Compound & Space group & Case & Method & Remark & Result \\
\hline
Sb4SeTe5 & Cm & neutral Te vacancy (site 1 of 5), 30-atom cell, from the pure elements & SOGGA & doubtful: it includes the strain energy of another functional's geometry & defect formation enthalpy ΔH$_{f}$ 1.54 eV \\
Al5P2Sb3 & Imm2 & - & SCAN+rVV10 & doubtful & electron effective mass 0.36 m_0 \\
LaFe & P6$_{3}$/mmc & neutral Fe vacancy (site 2 of 2), 32-atom simulation cell & DFT-r2SCAN & doubtful & total magnetic moment per cell 20.08 μB \\
Zr4CuGa & P4/mcc & - & MACE-MPA-0 (machine-learned potential) & - & single-crystal elastic constant C44 38.03 GPa; ν$_{H}$ 0.371; longitudinal acoustic velocity (polycrystalline average) 4.313 km s⁻¹; shear sound speed (polycrystalline) 1.951 km s⁻¹; Θ$_{D}$ (elastic) 241.5 K \\
MnRhCoZn & F$\bar{4}$3m & neutral antisite Co on the Zn sublattice, 32-atom simulation cell & DFT-r2SCAN & - & average outward relaxation of the first-neighbor shell around the defect -0.061 Å; maximum host-atom displacement 0.085 Å \\
cesium tetrafluoroantimonate & C2 & substitutional O impurity at the F site (1-fold site), sublattice concentration 1/16 & WC & doubtful: it includes the strain energy of another functional's geometry & substitution energy E$_{sub}$ 2.74 eV \\
In$_{2}$Ga$_{3}$N$_{3}$As$_{2}$ & Cm & - & DFT-HSE06 & - & N(E) within ~0.2 eV of E$_{F}$ 0.045 states/eV per atom \\
KMgTlSiTe4 & I222 & Ag substituting for Mg, 1 in 4 & DFT (LDA) & doubtful: it includes the strain energy of another functional's geometry & substitution energy E$_{sub}$ 2.58 eV \\
NbCo$_{4}$Cu & F$\bar{4}$3m & substitutional Ir impurity at the Co site, sublattice concentration 1/16 & vdW-DF & - & N(E) within ~0.4 eV of E$_{F}$ 1.252 states/eV per atom; spin polarization near the Fermi level -47.36 %; total magnetic moment per cell 11.95 μB; largest local spin magnetic moment μ$_{spin}$ 0.925 μB \\
InSb$_{5}$Se$_{4}$Te$_{5}$ & Cm & atomically thin sheet, thickness of 2 layers & rVV10 & doubtful & EA 4.71 eV \\
RbScHgF6 & P312 & - & DFT-r2SCAN & - & formation energy from the elements -3.09 eV atom⁻¹ \\
Rb$_{2}$AgAuH$_{6}$(100) & I4/mmm & 5.8 Å thick film & WC & - & EA 1.89 eV \\
V4SbSe8 & F-43m & - & DFT-HSE06 & - & theoretical bandgap 0.00 eV \\
Sr$_{2}$GaSbP & P2$_{1}$/m & - & MACE-MPA-0 (machine-learned potential) & - & B$_{0}$ 32 GPa \\
Ni2Cu4Al & R3m & (11-20) surface, 6.4 Å film & DFT-PBEsol & - & spin polarization near the Fermi level -29.51 % \\
Sr$_{2}$PdZn & R3m & - & DFT-PBEsol & - & N(E) within ~0.4 eV of E$_{F}$ 0.643 states/eV per atom \\
CoPt$_{3}$Ni$_{2}$(100) & C2/m & 12.9 Å thick film & DFT-r2SCAN & - & N(E) within ~0.2 eV of E$_{F}$ 0.904 states/eV per atom; spin polarization near the Fermi level -57.12 %; largest local spin magnetic moment μ$_{spin}$ 2.135 μB \\
Fe$_{5}$Pt$_{3}$ & Cmmm & substitutional Pd impurity at the Pt site (next to 8 Fe and 4 Pt), sublattice concentration 1/12 & r2SCAN+rVV10 & - & substitution energy E$_{sub}$ 0.34 eV \\
tungsten dinitride & Fd$\bar{3}$m & substitutional vanadium impurity at the W site, 12.5% V substitution & DFT-PBEsol & doubtful & total magnetic moment per cell 0.170 μB; largest local spin magnetic moment μ$_{spin}$ 0.019 μB \\
SrMg2Ag4 & - & (100) film, about 11 Å thick (on the ordered crystal's own axes), with Au for the outermost Ag & DFT-HSE06 & - & work function Φ 4.13 eV \\
Ge$_{3}$Zr$_{2}$TiO$_{9}$ & P3 & substitutional B impurity at the Ge site (site 2 of 3), sublattice concentration 1/9 & DFT-r2SCAN & - & theoretical largest energy gap near the Fermi level 2.053 eV; theoretical highest occupied to lowest unoccupied eigenvalue gap 0.134 eV \\
Na$_{2}$AgPO$_{4}$(100) & I$\bar{4}$2m & 9.6 Å thick film & DFT-HSE06 & - & ionization potential (IP) 5.75 eV \\
Nb$_{2}$MoSi & P4$_{2}$/mmc & - & PET-OMat-S (machine-learned potential) & - & G$_{H}$ 95.47 GPa; E$_{Hill}$ 246.6 GPa; single-crystal elastic constant C11 343.1 GPa; single-crystal elastic constant C12 137.3 GPa; single-crystal elastic constant C13 108.8 GPa; single-crystal elastic constant C33 377.6 GPa \\
ScAlO3 perovskite & Pnma & - & rMS-RPBEl & doubtful: it includes the strain energy of another functional's geometry & formation energy from the elements -3.13 eV atom⁻¹ \\